Q: What does HSE06 on r2SCAN geometries give for an O atom (bonded to 1 In and 2 Ga; 2.86 Å from the defect) at interstitial H (charge -1; as a hydroxyl; nearest metals In at 2.6 Å, In at 2.6 Å, Ga at 2.7 Å, Ga at 2.8 Å and Ga at 3.0 Å) in amorphous In-Ga-Zn oxide (In:Ga:Zn = 1:2:1) (remark: such values missed their lab check; a learned potential made the glass; metals trap two of the electrons, and in HSE06 such forms are almost never as stable as charge +1; includes a lasting rearrangement of the glass)?
A: The quadrupole coupling C_Q of ¹⁷O is 4.69 MHz.

Task: estimate the r2SCAN result for an In atom (bonded to 6 O; to 5 O without the defect; 3.31 Å from the defect) at an O vacancy with one H 3.7 Å away (charge -1; as H on metal; the missing O was bonded to 4 Zn; the metals nearest to the vacant site are Zn at 1.3 Å, Zn at 1.7 Å, Zn at 1.7 Å, Zn at 2.8 Å and In at 3.3 Å) in amorphous indium zinc oxide with an atomic In:Zn ratio of 1:3 (remark: such values missed their lab check, which had only other elements; a learned potential made the glass; it may ionize in a larger cell; metals trap two of the electrons, and in HSE06 such forms are almost never as stable as charge +1; includes a lasting rearrangement of the glass).
Answer: quadrupole coupling C_Q of ¹¹⁵In 138 MHz and field-gradient asymmetry η 0.40

Q: What does RPBE//r2SCAN+rVV10 give for the reaction Cl* + H* → HCl(g) (recombinative desorption) at two bonded surface atoms (C-Cl and C-H) on diamond (110) face with all other surface sites capped by H atoms (1.07 nm² cell) (remark: not checked against measurements)?
A: The reaction energy (to the separated products) is 1.68 eV, the reaction energy (to the adsorbed products, before desorption) is 1.74 eV and the desorption energy of the gaseous product is -0.07 eV.

Q: What does RPBE give for W diffusion along the Σ11 (332)[1-10] symmetric tilt grain boundary in bcc Mo (remark: the same calculation in r2SCAN missed its lab check)?
A: The migration barrier of the pair of substitutional W and a vacancy on Mo sites (along [1-10]) is 1.47 eV, the migration barrier of the pair of substitutional W and a vacancy on Mo sites (along [11-3]) is 1.11 eV, the migration barrier of the W interstitial or interstitialcy (along [1-10]) is 1.05 eV and the migration barrier of the W interstitial or interstitialcy (along [11-3]) is 0.83 eV.

Q: What does HSE06+D3(BJ)//r2SCAN+rVV10 give for a cluster of 4 Sb atoms on a single layer of 1T-HfS2 (unreacted with the surface) (remark: the same calculation in r2SCAN+rVV10 missed its lab check; the flat form isn't level)?
A: The energy of the heaped or upright form less the flat-lying form is -1.57 eV.

Task: estimate the PBE0-D3(BJ)//ωB97X-D3(BJ) result for an intermediate in the gas-phase ligand metathesis WOF4 + In(CH3)3 → WO(CH3)F3 + In(CH3)2F (singlet, with both the old and the new bonds) (remark: not checked against measurements).
Answer: enthalpy at 298 K relative to the separated reactants -29.4 kJ/mol

Task: estimate the HSE06 on r2SCAN geometries result for a Ga atom (bonded to 4 O at 1.81 to 1.94 Å) in In-Ga-Zn oxide (amorphous, 3:1:1 metal atomic ratio) (defect-free, quenched sample 7) (remark: such values missed their lab check; a learned potential made the glass).
Answer: quadrupole coupling C_Q of ⁷¹Ga 27.6 MHz

Task: estimate the ωB97M-V/SMD//B3LYP-D4 result for the aqueous oxidation of the Si-Sb bond of SiH2(OH)-SbH2 (a cluster model of antimony-doped silicon) by H2O2 with F⁻ (3 further explicit waters, etchant at 1 mol/L, its parts already together, multistep oxidation) (remark: this method missed its lab check).
Answer: Gibbs energy of the first transition state relative to the separated reactants (Si-O forms and H transfer, 25 °C) 47.9 kJ/mol, Gibbs energy of the first intermediate relative to the separated reactants (adduct, 25 °C) 43.3 kJ/mol, Gibbs energy of the second intermediate relative to the separated reactants (with the bond broken and a new group on the center, 25 °C) 26.0 kJ/mol, Gibbs energy of the third transition state relative to the separated reactants (Sb-O forms, O-O breaks and 3 H transfers, 25 °C) 68.6 kJ/mol and Gibbs energy of the product complex relative to the separated reactants (25 °C) -409.6 kJ/mol

Task: estimate the optB86b-vdW on r2SCAN geometries result for tantalum at the nickel position in trinickel silicide (Ni3Si) (space group Pm-3m) (remark: not checked against measurements).
Answer: solution energy (against bulk Ta and bulk Ni) 0.96 eV

Task: estimate the LAK on r2SCAN geometries result for a Ga atom (bonded to 4 O; 2.34 Å from the defect) at interstitial H (charge +1; as a hydroxyl; nearest metals Ga at 2.3 Å, Zn at 2.6 Å, Zn at 2.6 Å, Ga at 3.1 Å and Zn at 3.1 Å) in amorphous gallium zinc oxide with an atomic Ga:Zn ratio of 2:1 (remark: such values missed their lab check; a learned potential made the glass).
Answer: quadrupole coupling C_Q of ⁷¹Ga -16.2 MHz

Q: What does transition-state theory with Eckart tunneling on ωB97M-V//ωB97X-D3(BJ) give for the gas-phase abstraction pathway from GaF3 + GeH3 to GaF2 + GeH3F (remark: overstated, as the saddle lies below the reactants)?
A: The log10 of the reaction probability per collision (100 °C, high-pressure limit) is -2.2, the log10 of the reaction probability per collision (200 °C, high-pressure limit) is -2.6, the log10 of the reaction probability per collision (300 °C, high-pressure limit) is -2.8 and the log10 of the reaction probability per collision (400 °C, high-pressure limit) is -2.9.

Q: What does HSE06 at r2SCAN's lattice give for a complex of silicon at the aluminum position and silicon at the aluminum position in zincblende aluminum arsenide (space group F-43m) (charge 0, Cs symmetry, local vibrational mode: the highest of 6 found about its light atoms) (remark: the defect has a further local mode, which wasn't calculated; may lie within the host's longitudinal optical band)?
A: The harmonic wavenumber (64-site cell, one k-point) is 416 cm-1.